Calculations on Mg substituting for Al at the (211) twin boundary in θ-CuAl2 (substituting on the most compressed Al site, one solute atom per 0.74 nm²) with DFT (r2SCAN) (remark: not checked against measurements) yield an E_seg vs. substitutional solute in bulk CuAl2 (E_seg < 0: segregation favored) of 0.18 eV.